{"compound": "Ge3H", "system": "2D sheet, bromine replacing the outermost hydrogen", "method": "r2SCAN meta-GGA", "valence band maximum below the vacuum level [eV]": 5.64}
{"compound": "monoclinic BiSb5Se2Te7", "space_group": "Cm, no. 8", "method": "r2SCAN+D3(BJ)", "remark": "doubtful: the gap is so narrow that the bands may be inverted", "hole effective mass (harmonic mean over directions) [m0]": 0.195}
{"compound": "monoclinic Sn3Ge3N8", "space_group": "Pm, no. 6", "system": "point defect In_Sn (site 2 of 3), 1/6 substitution", "method": "DFT-LDA", "lattice constant a [Å]": 8.328, "cell parameter along the b axis [Å]": 3.220, "c-axis length [Å]": 8.440, "average distance from the dopant site to its 4 nearest neighbors [Å]": 2.058, "relative change in volume per atom [%]": 0.677}
{"compound": "cubic Li2AgAl", "space_group": "F-43m, no. 216", "system": "neutral point defect V_Li (next to 4 Ag and 4 Li), 32-atom supercell, elemental reference states", "method": "MACE-MPA-0 (machine-learned potential)", "formation energy [eV]": 1.16}
{"compound": "tetragonal magnesium difluoride", "system": "(001)-oriented surface, 7.5 Å thick film", "method": "DFT-LDA", "E_surf [J m⁻²]": 1.29}
{"compound": "orthorhombic Co3NiSi8", "space_group": "Fmmm, no. 69", "system": "point defect Fe_Co (site 2 of 2), 1/6 substitution", "method": "DFT (PBEsol)", "remark": "doubtful: it includes the strain energy of another functional's geometry", "ΔE_sub [eV]": 0.41}
{"compound": "orthorhombic TaWN2", "space_group": "Imm2, no. 44", "system": "(100)-oriented surface, 8.7 Å thick film", "method": "DFT (PBEsol)", "E_surf [J m⁻²]": 2.58}
{"compound": "rhombohedral K4CdAsP", "space_group": "R3m, no. 160", "method": "DFT-LDA", "hole effective mass (harmonic mean over directions) [m0]": 1.932}
{"compound": "tetragonal ZrCuSiAs", "space_group": "P4/nmm, no. 129", "system": "point defect Sn_As, 1/8 substitution", "method": "DFT (PBE)", "remark": "doubtful: it includes the strain energy of another functional's geometry", "ΔE_sub [eV]": 1.42}
{"compound": "orthorhombic AuCu2AsSe2S2", "space_group": "Cmm2, no. 35", "method": "PET-OMat-S (machine-learned potential)", "E_f [eV/atom]": -0.07}
{"compound": "baddeleyite-type NbNO", "space_group": "P2_1/c, no. 14", "system": "(001)-oriented surface, 10.3 Å thick film", "method": "DFT (PBE)", "valence band maximum below the vacuum level [eV]": 6.82}
{"compound": "ZnI2", "space_group": "P42/nmc", "system": "sheet, 1 layer", "method": "r2SCAN+D3(BJ)", "valence band maximum below the vacuum level [eV]": 6.30}
{"compound": "orthorhombic TiTaSiGe", "space_group": "Pmm2, no. 25", "system": "neutral point defect Ti_Ta, 32-atom supercell, elemental reference states", "method": "DFT (PBEsol)", "formation energy [eV]": -0.63}
{"compound": "trigonal Hg2SeTe", "space_group": "P3m1, no. 156", "system": "(11-20)-oriented surface, 6.7 Å thick film", "method": "DFT (PBEsol)", "calculated Eg (direct) [eV]": 1.051}
{"compound": "Janus PtSSe", "space_group": "P3m1, no. 156", "system": "2D sheet, 2-layer", "method": "DFT-LDA", "remark": "doubtful", "electron affinity (EA) [eV]": 4.59}
{"compound": "CrSb2", "space_group": "Pnnm", "system": "(010) surface, 13.8 Å film", "method": "r2SCAN meta-GGA", "remark": "not the ground state", "electronic density of states near the Fermi level (within about 0.2 eV) [states/eV per atom]": 0.432, "degree of spin polarisation around EF [%]": 36.11, "largest on-site spin moment [μB]": 3.507}